Calculated properties

According to HSE06, SrSbVO5 (P-1, No. 2) has a cell parameter a of 5.882 angstrom, a cell length b of 7.090 angstrom, a c-axis length of 7.312 angstrom, a crystal density of 4.351 g/cc, an avg. NN distance rNN of 1.875 angstrom and a shortest V nearest-neighbour distance of 1.656 angstrom.

According to r²SCAN, Ge5Si4C (Imm2, No. 44) (-3% biaxial strain in the (001) plane) has a cell parameter a of 3.645 angstrom, a cell length b of 3.688 angstrom, a c-axis length of 27.43 angstrom, a crystal density of 4.391 g/cc, an avg. NN distance rNN of 2.257 angstrom and a shortest Ge nearest-neighbour distance of 2.144 angstrom.